Computed values

r2SCAN run on Co2TiIn (P63/mmc) finished: formation enthalpy = -0.16 eV atom⁻¹
r2SCAN run on hexagonal ScFe4B (No. 191) finished: formation enthalpy = -0.18 eV atom⁻¹
r2SCAN run on CuAu-type MgIn, no spin finished: formation enthalpy = -0.14 eV atom⁻¹
r2SCAN run on LiGaAl2As2Se2 (Pmc21) finished: formation enthalpy = -0.89 eV atom⁻¹
r2SCAN+rVV10 run on tetragonal Ba2Mn2Be2As2Te3 (No. 119) finished: formation enthalpy = -0.94 eV atom⁻¹
r2SCAN run on monoclinic BiNbO4 (bismuth niobate) (No. 9) finished: formation enthalpy = -2.20 eV atom⁻¹
r2SCAN run on HfZr2C (R-3m) finished: formation enthalpy = -0.55 eV atom⁻¹
r2SCAN run on NaCl-type gadolinium nitride finished: formation enthalpy = -1.78 eV atom⁻¹; vs experiment: formation enthalpy -331 kJ/mol, or -1.72 eV/atom (rock salt)
r2SCAN run on trigonal CuZr2MoN4 (No. 150) finished: formation enthalpy = -1.00 eV atom⁻¹
r2SCAN+rVV10 run on orthorhombic Cu2O3 (copper(III) oxide) (No. 43) finished: formation enthalpy = -0.60 eV atom⁻¹
r2SCAN run on rhombohedral Sr2CrRuO6 (No. 148) finished: formation enthalpy = -2.43 eV atom⁻¹
PBEsol run on tetragonal Sm2Pt9Al14 (No. 139) finished: formation enthalpy = -0.95 eV atom⁻¹
r2SCAN run on orthorhombic BaMnSc2S5 (No. 36) finished: formation enthalpy = -1.98 eV atom⁻¹
r2SCAN+rVV10 run on triclinic NdAlBi2 (No. 2) finished: formation enthalpy = -0.57 eV atom⁻¹
r2SCAN+U run on CaFeScO4 (P21/m) finished: formation enthalpy = -2.98 eV atom⁻¹
r2SCAN+rVV10 run on monoclinic ZrMo2O7 (No. 7) finished: formation enthalpy = -2.60 eV atom⁻¹
r2SCAN+rVV10 run on hexagonal ScTiSbO6 (No. 182) finished: formation enthalpy = -2.75 eV atom⁻¹
r2SCAN+rVV10 run on orthorhombic MoPt3P5 (No. 29) finished: formation enthalpy = -0.61 eV atom⁻¹
r2SCAN run on tetragonal Co4Zn5 (No. 139) finished: formation enthalpy = 0.02 eV atom⁻¹
r2SCAN run on tetragonal LaCo2C2 (No. 127) finished: formation enthalpy = -0.05 eV atom⁻¹
r2SCAN run on tetragonal Ta5Re2Os8Al5 (No. 123) finished: formation enthalpy = -0.55 eV atom⁻¹
PBEsol run on ScZr4Ti3Fe16 (P-43m) finished: formation enthalpy = -0.29 eV atom⁻¹
SCAN run on AcMnGa3 (Pm-3m) finished: formation enthalpy = -0.44 eV atom⁻¹
r2SCAN+rVV10 run on monoclinic AgInO(AsO4) (No. 15) finished: formation enthalpy = -1.20 eV atom⁻¹